Simulation summary

- DyAgSe2 in I41md, (100) surface, ending in DyAgSe2 over DyAgSe2: DFT (r2SCAN) outer atoms move out from slab middle (Dy) -0.11 Å